Calculated properties

Crystal, Symmetry, System, Functional, Remark, Huang–Rhys factor S for relaxation in charge state +1 from the geometry of charge state 0, "Effective mode energy in charge state +1, one-dimensional +1/0 configuration coordinate [meV]", Huang–Rhys factor S for relaxation in charge state 0 from the geometry of charge state +1, "Effective mode energy in charge state 0, one-dimensional +1/0 configuration coordinate [meV]", FWHM at 0 K of the luminescence from electron capture by a centre of charge +1 [eV], Free-to-bound emission linewidth at 0 K (hole capture in charge state 0) [eV]
α-quartz SiO2, P3221, "pair made of a hydrogen interstitial defect and a phosphorus atom occupying a silicon lattice site, net spin 1 μB at charge +1 and 0 μB at charge 0, in a metastable form at charge 0", DD-r2SCAN, it has rearranged away from the named sites; one charge is never the lowest (negative U); one vibration describes it poorly; such values missed their lab check, 24, 75, 26, 78, 0.65, 0.62